Simulation summary

Formula, Symmetry, Case, Theory, Result
MgTi3N4, Pm-3m, -, DFT-r2SCAN, elastic shear modulus 207 GPa; modulus of elasticity 495 GPa
CuN3, I41/amd, (100) surface, r2SCAN+rVV10, surface energy per unit area 0.17 J/m²